DFT results

When a boron-on-nitrogen antisite defect (BN) in zinc-blende boron nitride (charge -2, atom: N with 4 B at 1.52 to 1.60 Å, 2.6 Å from the defect) is calculated with r2SCAN ΔSCF (remark: such values missed their lab check), the core-level N 1s binding-energy shift (relative to the perfect crystal) is -1.63 eV, the initial-state part of the N 1s shift (relative to the perfect crystal) is -1.60 eV and the final-state (screening) part of the N 1s shift (relative to the perfect crystal) is -0.03 eV.
We ran RPBE//rev-vdW-DF2 on the reaction Ru(PhEt)(chd)* → Ru(cyclo[C(CHCH3)CHCHCHCHCH])(chd)* + H* on Ru(0001) precovered with 5.0 O per nm² (1.59 nm² cell, PhEt: ethylbenzene, chd: 1,3-cyclohexadiene) and found that its energy of the transition state less that on the clean surface, both relative to the gas is 0.37 eV.
We ran (RPA+rSE)@PBEsol//r2SCAN+rVV10 on the reaction 1/2 H2(g) → H(surface) on InP(110) slab, initially bare, with H surface coverage of 4.1 atoms per square nanometre (cell area 1.47 nm²) (remark: r2SCAN+rVV10 missed its lab check on metals) and found that its mean reaction energy (from zero up to this coverage) is -0.15 eV.
We ran r2SCAN+rVV10//rev-vdW-DF2 on the reaction 5 MoO2Br2(g) + 4 Si2Cl6(g) + 17 H2(g) → Mo5Si3(s) + 5 SiBr2Cl2(g) + 14 HCl(g) + 10 H2O(g) (remark: this method missed its lab check, putting depositions too far uphill) and found that its electronic reaction energy is 2.07 eV, its reaction free energy with each gas at 1 bar (200 °C) is 0.90 eV, its reaction free energy with each gas at 1 bar (300 °C) is 0.30 eV and its reaction free energy with each gas at 1 bar (400 °C) is -0.25 eV.